Calculated properties

reaction [SnCl3(H2O)3]⁺ + Cl⁻ ⇌ [SnCl4(H2O)2] + H2O in aqueous solution
functional: ωB97M-V/C-PCM//B3LYP-D4 with no outer waters
remark: the same calculation in ωB97M-V/SMD missed its lab check
base-10 logarithm of the binding constant K at 25 °C: 12.9

aqueous complexation reaction [Cr(H2O)6]³⁺ + CH2N5⁻ = [Cr(CH3N5)(OH)(H2O)4]²⁺ + H2O, ligand, in any protonation state: 5-aminotetrazolate
functional: PBE0-D3(BJ)/SMD//B3LYP-D4 with no outer waters
remark: the same calculation in ωB97M-V/SMD missed its lab check; the method's mean absolute error on like measurements is 8.8 log units
base-10 logarithm of the binding constant K at 25 °C: 18.1

aqueous ligand exchange [La(H2O)9]³⁺ + C2H6O7P2²⁻ → [La(C2H6O7P2)(H2O)6]⁺ + 3 H2O, ligand, in any protonation state: 1-hydroxyethane-1,1-diphosphonate
functional: PBE0-D3(BJ)/SMD//B3LYP-D4 with 12 explicit outer waters
remark: the same calculation in ωB97M-V/SMD missed its lab check; the method's mean absolute error on like measurements is 2.2 log units
base-10 logarithm of the binding constant K at 25 °C: 11.8

complexation equilibrium [Ag(H2O)4]⁺ + C6H4N3⁻ ⇄ [Ag(C6H4N3)(H2O)] + 3 H2O in water, ligand, in any protonation state: benzotriazole
functional: PBE0-D3(BJ)/SMD//B3LYP-D4 with 12 explicit outer waters
remark: the same calculation in ωB97M-V/SMD missed its lab check; the method's mean absolute error on like measurements is 2.2 log units
base-10 logarithm of the binding constant K at 25 °C: 6.2

formation of [Ni(C10H8N2)(H2O)4]²⁺ from [Ni(H2O)6]²⁺ and C10H8N2 with release of 2 H2O in aqueous solution, ligand, in any protonation state: 2,2′-bipyridine
functional: r2SCAN-D4/SMD//B3LYP-D4 with no outer waters
remark: the same calculation in ωB97M-V/SMD missed its lab check; the method's mean absolute error on like measurements is 8.8 log units
base-10 logarithm of the binding constant K at 25 °C: 14.2

aqueous complexation equilibrium Cu(C3H4N2)(H2O)2⁺ + C3H4N2 = Cu(C3H4N2)2⁺ + 2 H2O, ligand, in any protonation state: imidazole
functional: r2SCAN-D4/SMD//B3LYP-D4 with 12 explicit outer waters
remark: the same calculation in ωB97M-V/SMD missed its lab check; the method's mean absolute error on like measurements is 1.9 log units; a structure keeps a stray imaginary mode
base-10 logarithm of the binding constant K at 25 °C: 5.6

the aqueous equilibrium [Fe(H2O)6]²⁺ + CN⁻ ⇌ [Fe(CN)(H2O)5]⁺ + H2O, ligand, in any protonation state: cyanide
functional: PBE0-D3(BJ)/SMD//B3LYP-D4 with 12 explicit outer waters
remark: the same calculation in ωB97M-V/SMD missed its lab check; the method's mean absolute error on like measurements is 2.2 log units
base-10 logarithm of the binding constant K at 25 °C: 5.9

the aqueous equilibrium [Cu(H2O)4]⁺ + C2H3N3 ⇌ [Cu(C2H3N3)(H2O)2]⁺ + 2 H2O, ligand, in any protonation state: 1,2,4-triazole
functional: DLPNO-CCSD(T)/CBS//B3LYP-D4 plus ωB97M-V/SMD solvation with no outer waters
remark: the same calculation in ωB97M-V/SMD missed its lab check; the method's mean absolute error on like measurements is 9.5 log units
base-10 logarithm of the binding constant K at 25 °C: 7.9